Computed values

According to DFT-LDA, ferroelectric sodium nitrite (-3.6% isotropic strain within the (100) plane) has an energy relative to the unstrained cell of 8.531 meV/atom and a mean in-plane stress, positive in tension of -3.115 GPa.

At the DFT (PBEsol) level, monoclinic gallium aluminum oxide GaAlO3 (#8) (biaxially strained by +1.5% in the (001) plane, cell otherwise fixed) shows an energy relative to the unstrained cell of 5.743 meV/atom and a mean in-plane stress, positive in tension of 5.987 GPa.